Computed values

LDA predicts that perovskite SrTiO3 with 1 Hf for Ti in 4 formula units ((001) film at +3% biaxial strain, space group P2, pseudocubic axes a ≤ b, single domain at 0 K and fixed strain) (remark: the same calculation in r2SCAN+rVV10 missed its lab check; for one orientation of the dopants; the cell is polar, so this may be a frozen ferroelectric's response; its symmetry isn't settled; omits the quantum motion that keeps real SrTiO3 non-polar) has a relative permittivity normal to the film between −1 and +1 MV/cm of 95.9, a change in out-of-plane polarization from 0 to 1 MV/cm of 8.40 μC/cm² and a stored energy density U (E = 1 MV/cm, out of plane) of 3.35 J/cm³.
GGA-PBEsol predicts that the anatase phase of TiO2 ((101) film biaxially strained by 0%, I41/amd structure, indexed on the parent anatase cell, single domain, clamped at constant strain, 0 K) (remark: the same calculation in r2SCAN+rVV10 missed its lab check) has a relative permittivity normal to the film between −1 and +1 MV/cm of 58.3, a change in out-of-plane polarization from 0 to 1 MV/cm of 5.07 μC/cm² and a stored energy density U (E = 1 MV/cm, out of plane) of 2.54 J/cm³.
GGA-PBEsol gives perovskite-structured SrHfO3 with 1 vacancy on the Hf sublattice and 2 on the O sublattice per 8 f.u. (minimum-energy configuration among those sampled, fully optimized, P1 symmetry, a ≤ b ≤ c in pseudocubic notation, monodomain, clamped-cell response at 0 K) (remark: not checked against measurements) a ΔD/(ε0 ΔE) along b between E = ±1 MV/cm of 26.9, an induced polarization ΔPb at 1 MV/cm (E ∥ b, polarity with the weaker response) of 2.28 μC/cm², a dielectric energy density at 1 MV/cm applied in the less easily polarised sense of the b axis of 1.13 J/cm³, an induced polarization ΔP at E = 1 MV/cm in the more polarizable sense of b of 2.31 μC/cm² and a b-axis energy storage density (ESD) at 1 MV/cm in the softer sense of 1.16 J/cm³.
LDA gives perovskite SrTiO3:Ca (4 Ca_Sr per 8 f.u.) (one quasi-random cell, (001) film at 0% biaxial strain, space group Pm, pseudocubic axes a ≤ b, single domain at 0 K and fixed strain) (remark: the same calculation in r2SCAN+rVV10 missed its lab check; the perovskite cell's tilts and polarity may come from its cation order; for one orientation of the dopants; the cell is polar, so this may be a frozen ferroelectric's response; omits the quantum motion that keeps real SrTiO3 non-polar) a relative permittivity normal to the film between −1 and +1 MV/cm of 120, a change in out-of-plane polarization from 0 to 1 MV/cm of 10.52 μC/cm² and a stored energy density U (E = 1 MV/cm, out of plane) of 5.07 J/cm³.
LDA predicts that TiO2 in the rutile structure ((100) film strained 25% of the way to the lattice of WO2, space group Pnnm, the ideal rutile cell's axes, single domain at 0 K and fixed strain) (remark: the same calculation in r2SCAN+rVV10 missed its lab check; undoped rutile TiO2 comes out much too soft) has a relative permittivity normal to the film between −1 and +1 MV/cm of 143, a change in out-of-plane polarization from 0 to 1 MV/cm of 12.60 μC/cm² and a stored energy density U (E = 1 MV/cm, out of plane) of 6.04 J/cm³.
r2SCAN+rVV10 with PBEsol's Born charges and ε∞ predicts that anatase TiO2 with 1 Hf for Ti in 8 formula units ((001) film at 0% biaxial strain, space group P-42m, the ideal anatase cell's axes a ≤ b, single domain at 0 K and fixed strain) (remark: this method missed its lab check) has a relative permittivity normal to the film between −1 and +1 MV/cm of 25.2, a change in out-of-plane polarization from 0 to 1 MV/cm of 2.14 μC/cm² and a stored energy density U (E = 1 MV/cm, out of plane) of 1.07 J/cm³.
GGA-PBEsol predicts that a (110) SrTiO3/BaTiO3 perovskite SL (1 and 1 cation planes in turn, stress-free, space group Pm, pseudocubic axes a ≤ b, single domain at 0 K and fixed strain) (remark: the same calculation in r2SCAN+rVV10 missed its lab check; the cell is polar, so this may be a frozen ferroelectric's response; omits the quantum motion that keeps real SrTiO3 non-polar) has an out-of-plane dielectric constant between fields of ±1 MV/cm of 74.7, a polarization induced by 1 MV/cm (normal to the layers, in the stiffer sense) of 4.98 μC/cm², an energy density stored at 1 MV/cm (normal to the layers, in the stiffer sense) of 2.37 J/cm³, a polarization induced by 1 MV/cm (normal to the layers, in the softer sense) of 8.08 μC/cm² and an energy density stored at 1 MV/cm (normal to the layers, in the softer sense) of 4.58 J/cm³.
LDA predicts that SrTiO3 perovskite with 2 Ta on Ti sites and 1 strontium vacancy per 8 f.u. (minimum-energy configuration among those sampled, fully optimized, P2 symmetry, a ≤ b ≤ c in pseudocubic notation, monodomain, clamped-cell response at 0 K) (remark: the same calculation in r2SCAN+rVV10 missed its lab check; the cell is polar, so this may be a frozen ferroelectric's response; omits the quantum motion that keeps real SrTiO3 non-polar) has a ΔD/(ε0 ΔE) along b between E = ±1 MV/cm of 137, a field-induced polarization along b at 1 MV/cm of 12.09 μC/cm² and an ESD at 1 MV/cm along b of 5.29 J/cm³.
LDA gives anatase-type TiO2 containing 2 interstitial H and 1 Ti-site Ba for every 16 formula units (lowest-energy configuration in the search, zero-stress geometry, symmetry C2, a ≤ b along the parent anatase axes, single-domain crystal at constant strain, 0 K) (remark: the same calculation in r2SCAN+rVV10 missed its lab check) a ΔD/(ε0 ΔE) along b between E = ±1 MV/cm of 37.8, an induced polarization ΔPb at 1 MV/cm (E ∥ b, polarity with the weaker response) of 3.26 μC/cm², a dielectric energy density at 1 MV/cm applied in the less easily polarised sense of the b axis of 1.63 J/cm³, an induced polarization ΔP at E = 1 MV/cm in the more polarizable sense of b of 3.27 μC/cm² and a b-axis energy storage density (ESD) at 1 MV/cm in the softer sense of 1.63 J/cm³.
LDA predicts that the perovskite phase of SrSnO3 (single-domain (110) film, -2% biaxial epitaxial strain, Pnma, apc ≤ bpc, at 0 K and constant strain) (remark: not checked against measurements) has a relative permittivity normal to the film between −1 and +1 MV/cm of 15.4, a change in out-of-plane polarization from 0 to 1 MV/cm of 1.27 μC/cm² and a stored energy density U (E = 1 MV/cm, out of plane) of 0.63 J/cm³.
r2SCAN+rVV10 with PBEsol's Born charges and ε∞ predicts that a rutile TiO2/HfO2 (100) superlattice (3 and 1 cation planes in turn, stress-free, space group P2, the ideal rutile cell's axes, single domain at 0 K and fixed strain) (remark: this method missed its lab check; the cell is polar, so this may be a frozen ferroelectric's response; undoped rutile TiO2 comes out much too soft) has an out-of-plane dielectric constant between fields of ±1 MV/cm of 66.8, a P(1 MV/cm) − P(0) normal to the layers of 5.82 μC/cm² and an energy storage density at 1 MV/cm perpendicular to the layers of 2.89 J/cm³.
r2SCAN+rVV10 with PBEsol's Born charges and ε∞ gives the perovskite phase of NdLuO3 (Pnma, relaxed to zero stress, pseudocubic a ≤ b ≤ c, monodomain, T = 0 K, strain held fixed) (remark: not checked against measurements) a relative permittivity εr in the c direction from the D–E chord between ±1 MV/cm of 27.8, a polarization change ΔP along c under an applied field of 1 MV/cm of 2.37 μC/cm² and a charged energy density for a c-axis field of 1 MV/cm of 1.19 J/cm³.
r2SCAN+rVV10 with PBEsol's Born charges and ε∞ gives perovskite SrTiO3:Ca (3 Ca_Sr per 8 f.u.) (one quasi-random cell, stress-free, space group Pm, pseudocubic axes a ≤ b ≤ c, single domain at 0 K and fixed strain) (remark: this method missed its lab check; the perovskite cell's tilts and polarity may come from its cation order; the cell is polar, so this may be a frozen ferroelectric's response; omits the quantum motion that keeps real SrTiO3 non-polar) a differential permittivity along a averaged over fields from −1 to +1 MV/cm of 204, a field-induced polarization along a at 1 MV/cm of 17.94 μC/cm² and an energy stored per unit volume at 1 MV/cm in the a direction of 6.47 J/cm³.
LDA gives rutile TiO2 with 1 Ga for Ti and 1 interstitial H in 8 formula units (lowest arrangement found, stress-free, space group P1, the ideal rutile cell's axes a ≤ b, single domain at 0 K and fixed strain) (remark: the same calculation in r2SCAN+rVV10 missed its lab check; undoped rutile TiO2 comes out much too soft) a ΔD/(ε0 ΔE) along b between E = ±1 MV/cm of 108, an induced polarization ΔPb at 1 MV/cm (E ∥ b, polarity with the weaker response) of 9.00 μC/cm², a dielectric energy density at 1 MV/cm applied in the less easily polarised sense of the b axis of 4.24 J/cm³, an induced polarization ΔP at E = 1 MV/cm in the more polarizable sense of b of 9.94 μC/cm² and a b-axis energy storage density (ESD) at 1 MV/cm in the softer sense of 4.85 J/cm³.
GGA-PBEsol gives perovskite SrTiO3:Zr (1 Zr_Ti per 4 f.u.) (stress-free, space group P1, pseudocubic axes a ≤ b ≤ c, single domain at 0 K and fixed strain) (remark: the same calculation in r2SCAN+rVV10 missed its lab check; seems to include a switch that may be irreversible; the cell is polar, so this may be a frozen ferroelectric's response; omits the quantum motion that keeps real SrTiO3 non-polar) a ΔD/(ε0 ΔE) along b between E = ±1 MV/cm of 193, an induced polarization ΔPb at 1 MV/cm (E ∥ b, polarity with the weaker response) of 6.85 μC/cm², a dielectric energy density at 1 MV/cm applied in the less easily polarised sense of the b axis of 3.12 J/cm³, an induced polarization ΔP at E = 1 MV/cm in the more polarizable sense of b of 27.20 μC/cm² and a b-axis energy storage density (ESD) at 1 MV/cm in the softer sense of 4.78 J/cm³.
LDA predicts that an anatase TiO2 supercell of 8 formula units with 1 Be substituting for Ti and 2 F for O (lowest-energy configuration in the search, zero-stress geometry, symmetry P1, a ≤ b along the parent anatase axes, single-domain crystal at constant strain, 0 K) (remark: the same calculation in r2SCAN+rVV10 missed its lab check; the cell is polar, so this may be a frozen ferroelectric's response) has a differential permittivity along a averaged over fields from −1 to +1 MV/cm of 42.9, a dielectric polarisation induced along a by a 1 MV cm⁻¹ field in the lower-permittivity sense of 3.71 μC/cm², a Wst (1 MV/cm, E ∥ a, stiffer sense) of 1.84 J/cm³, a P(1 MV/cm) − P(0) along a in the softer sense of 3.72 μC/cm² and a volumetric energy density on charging to 1 MV cm⁻¹ in the dielectrically softer sense along a of 1.85 J/cm³.
GGA-PBEsol gives perovskite-phase SrTiO3 with La occupying 1 of the Sr sites and Al occupying 1 of the Ti sites in 4 formula units (minimum-energy configuration among those sampled, fully optimized, P1 symmetry, a ≤ b ≤ c in pseudocubic notation, monodomain, clamped-cell response at 0 K) (remark: the same calculation in r2SCAN+rVV10 missed its lab check; functionals disagree on whether it's polar; seems to include a switch that may be irreversible; the cell is polar, so this may be a frozen ferroelectric's response; omits the quantum motion that keeps real SrTiO3 non-polar) a ΔD/(ε0 ΔE) along b between E = ±1 MV/cm of 154, an induced polarization ΔPb at 1 MV/cm (E ∥ b, polarity with the weaker response) of 8.37 μC/cm², a dielectric energy density at 1 MV/cm applied in the less easily polarised sense of the b axis of 3.48 J/cm³, an induced polarization ΔP at E = 1 MV/cm in the more polarizable sense of b of 18.73 μC/cm² and a b-axis energy storage density (ESD) at 1 MV/cm in the softer sense of 4.78 J/cm³.
r2SCAN+rVV10 with PBEsol's Born charges and ε∞ predicts that perovskite SrHfO3:Ba (6 Ba_Sr per 8 f.u.) (single stress-free SQS, space group P2/m, pseudocubic axes a ≤ b ≤ c, single-domain response at 0 K and constant strain) (remark: not checked against measurements; its symmetry isn't settled) has a ΔD/(ε0 ΔE) along b between E = ±1 MV/cm of 38.7, a field-induced polarization along b at 1 MV/cm of 3.34 μC/cm² and an ESD at 1 MV/cm along b of 1.66 J/cm³.
GGA-PBEsol gives Ba2ZrO4 in the Ruddlesden-Popper structure (coherent (001) film at +2% biaxial strain, one P42/ncm domain, ideal R-P cell axes chosen so that a ≤ b, 0 K, strain held constant) (remark: not checked against measurements) a relative permittivity normal to the film between −1 and +1 MV/cm of 18.8, a change in out-of-plane polarization from 0 to 1 MV/cm of 1.58 μC/cm² and a stored energy density U (E = 1 MV/cm, out of plane) of 0.79 J/cm³.
GGA-PBEsol gives Al-substituted anatase TiO2 with 2 Al on the Ti sublattice and 1 vacancy on the O sublattice per 8 f.u. (one quasi-random supercell, fully relaxed lattice, P-1 symmetry, parent anatase axes a ≤ b, monodomain response at 0 K and fixed strain) (remark: the same calculation in r2SCAN+rVV10 missed its lab check; the anatase cell is partly reconstructed) a ΔD/(ε0 ΔE) along b between E = ±1 MV/cm of 22.9, a field-induced polarization along b at 1 MV/cm of 1.94 μC/cm² and an ESD at 1 MV/cm along b of 0.96 J/cm³.
GGA-PBEsol predicts that perovskite-phase SrHfO3 with Ta occupying 1 of the Hf sites and N occupying 1 of the O sites in 8 formula units (minimum-energy configuration among those sampled, fully optimized, P1 symmetry, a ≤ b ≤ c in pseudocubic notation, monodomain, clamped-cell response at 0 K) (remark: not checked against measurements; the cell is polar, so this may be a frozen ferroelectric's response) has a differential permittivity along a averaged over fields from −1 to +1 MV/cm of 34.7, a dielectric polarisation induced along a by a 1 MV cm⁻¹ field in the lower-permittivity sense of 2.98 μC/cm², a Wst (1 MV/cm, E ∥ a, stiffer sense) of 1.49 J/cm³, a P(1 MV/cm) − P(0) along a in the softer sense of 2.99 μC/cm² and a volumetric energy density on charging to 1 MV cm⁻¹ in the dielectrically softer sense along a of 1.49 J/cm³.
r2SCAN+rVV10 with PBEsol's Born charges and ε∞ predicts that rutile TiO2 with 1 Si for Ti in 8 formula units ((110) film at +2% biaxial strain, space group C2, the ideal rutile cell's axes a ≤ b, single domain at 0 K and fixed strain) (remark: this method missed its lab check; functionals disagree on how polar it is; for one orientation of the dopants; seems to include a switch that may be irreversible; the cell is polar, so this may be a frozen ferroelectric's response; undoped rutile TiO2 comes out much too soft) has a relative permittivity normal to the film between −1 and +1 MV/cm of 199, a change in out-of-plane polarization from 0 to 1 MV/cm of 17.51 μC/cm² and a stored energy density U (E = 1 MV/cm, out of plane) of 5.71 J/cm³.
GGA-PBEsol gives Ca-substituted anatase TiO2 with 1 Ca on the Ti sublattice and 1 vacancy on the O sublattice per 16 f.u. (lowest-energy configuration in the search, zero-stress geometry, symmetry P1, a ≤ b along the parent anatase axes, single-domain crystal at constant strain, 0 K) (remark: the same calculation in r2SCAN+rVV10 missed its lab check; functionals give different space groups; the cell is polar, so this may be a frozen ferroelectric's response) a differential permittivity along a averaged over fields from −1 to +1 MV/cm of 60.3, a dielectric polarisation induced along a by a 1 MV cm⁻¹ field in the lower-permittivity sense of 5.17 μC/cm², a Wst (1 MV/cm, E ∥ a, stiffer sense) of 2.52 J/cm³, a P(1 MV/cm) − P(0) along a in the softer sense of 5.34 μC/cm² and a volumetric energy density on charging to 1 MV cm⁻¹ in the dielectrically softer sense along a of 2.60 J/cm³.
GGA-PBEsol predicts that perovskite SrTiO3 with 1 La for Sr and 1 Al for Ti in 4 formula units (lowest arrangement found, (001) film clamped to the lattice of SrVO3, space group P2, pseudocubic axes a ≤ b, single domain at 0 K and fixed strain) (remark: the same calculation in r2SCAN+rVV10 missed its lab check; for one orientation of the dopants; omits the quantum motion that keeps real SrTiO3 non-polar) has a relative permittivity normal to the film between −1 and +1 MV/cm of 74.7, a change in out-of-plane polarization from 0 to 1 MV/cm, for the stiffer sign of the field of 6.45 μC/cm² and a stored energy density U (E = 1 MV/cm, out of plane, stiffer polarity) of 3.14 J/cm³.
GGA-PBEsol gives perovskite-structured BaTiO3 with 1 vacancy on the Ti sublattice and 2 on the O sublattice per 8 f.u. (clamped single-domain crystal at 0 K, lowest-energy atomic arrangement found, optimized at zero stress, space group Cm, referred to pseudocubic axes a ≤ b ≤ c) (remark: the same calculation in r2SCAN+rVV10 missed its lab check; seems to include a switch that may be irreversible; the cell is polar, so this may be a frozen ferroelectric's response) a ΔD/(ε0 ΔE) along b between E = ±1 MV/cm of 146, an induced polarization ΔPb at 1 MV/cm (E ∥ b, polarity with the weaker response) of 11.46 μC/cm², a dielectric energy density at 1 MV/cm applied in the less easily polarised sense of the b axis of 6.30 J/cm³, an induced polarization ΔP at E = 1 MV/cm in the more polarizable sense of b of 14.18 μC/cm² and a b-axis energy storage density (ESD) at 1 MV/cm in the softer sense of 4.97 J/cm³.
GGA-PBEsol predicts that a perovskite (SrHfO3)_8 cell with Al occupying 1 and Nb occupying 1 of the Hf positions (lowest arrangement found, stress-free, space group P-1, pseudocubic axes a ≤ b ≤ c, single domain at 0 K and fixed strain) (remark: not checked against measurements) has a relative permittivity εr in the c direction from the D–E chord between ±1 MV/cm of 42.8, a polarization change ΔP along c under an applied field of 1 MV/cm of 3.70 μC/cm² and a charged energy density for a c-axis field of 1 MV/cm of 1.85 J/cm³.
r2SCAN+rVV10 with PBEsol's Born charges and ε∞ predicts that anatase-type TiO2 containing 1 interstitial H and 1 O-site N for every 16 formula units (lowest arrangement found, stress-free, space group Pm, the ideal anatase cell's axes a ≤ b, single domain at 0 K and fixed strain) (remark: this method missed its lab check) has a ΔD/(ε0 ΔE) along b between E = ±1 MV/cm of 58.5, a field-induced polarization along b at 1 MV/cm of 5.09 μC/cm² and an ESD at 1 MV/cm along b of 2.53 J/cm³.
GGA-PBEsol predicts that Al/Sb co-substituted anatase TiO2 with 2 Al and 2 Sb on the Ti sublattice per 8 f.u. (lowest in energy of the arrangements tried, relaxed to σij = 0, C2/m space group, ideal anatase frame with a ≤ b, one domain, fixed-strain response at 0 K) (remark: the same calculation in r2SCAN+rVV10 missed its lab check) has a ΔD/(ε0 ΔE) along b between E = ±1 MV/cm of 33.1, a field-induced polarization along b at 1 MV/cm of 2.84 μC/cm² and an ESD at 1 MV/cm along b of 1.40 J/cm³.
r2SCAN+rVV10 with PBEsol's Born charges and ε∞ gives Zr-alloyed RP Sr3Ti2O7 (1 Ti → Zr per 2 f.u.) (stress-free, space group C2, the ideal Ruddlesden-Popper cell's axes a ≤ b, single domain at 0 K and fixed strain) (remark: this method missed its lab check; the cell is polar, so this may be a frozen ferroelectric's response) a ΔD/(ε0 ΔE) along b between E = ±1 MV/cm of 106, a field-induced polarization along b at 1 MV/cm of 9.31 μC/cm² and an ESD at 1 MV/cm along b of 3.73 J/cm³.
GGA-PBEsol predicts that Sc-substituted anatase TiO2 with 2 Sc on the Ti sublattice and 1 vacancy on the O sublattice per 24 f.u. (lowest arrangement found, stress-free, space group Pmm2, the ideal anatase cell's axes a ≤ b, single domain at 0 K and fixed strain) (remark: the same calculation in r2SCAN+rVV10 missed its lab check) has a differential permittivity along a averaged over fields from −1 to +1 MV/cm of 64.5, a field-induced polarization along a at 1 MV/cm of 5.62 μC/cm² and an energy stored per unit volume at 1 MV/cm in the a direction of 2.73 J/cm³.
GGA-PBEsol predicts that GeO2 in the rutile structure (stress-free, space group P42/mnm, the ideal rutile cell's axes a ≤ b, single domain at 0 K and fixed strain) (remark: the same calculation in r2SCAN+rVV10 missed its lab check) has a ΔD/(ε0 ΔE) along b between E = ±1 MV/cm of 15.8, a field-induced polarization along b at 1 MV/cm of 1.31 μC/cm² and an ESD at 1 MV/cm along b of 0.66 J/cm³.
LDA gives perovskite-phase SrTiO3 with La occupying 1 of the Sr sites and Al occupying 1 of the Ti sites in 4 formula units (lowest arrangement found, (001) film clamped to the lattice of LaNiO3, space group P2, pseudocubic axes a ≤ b, single domain at 0 K and fixed strain) (remark: the same calculation in r2SCAN+rVV10 missed its lab check; for one orientation of the dopants; omits the quantum motion that keeps real SrTiO3 non-polar) a relative permittivity normal to the film between −1 and +1 MV/cm of 63.4, a change in out-of-plane polarization from 0 to 1 MV/cm, for the stiffer sign of the field of 5.48 μC/cm² and a stored energy density U (E = 1 MV/cm, out of plane, stiffer polarity) of 2.69 J/cm³.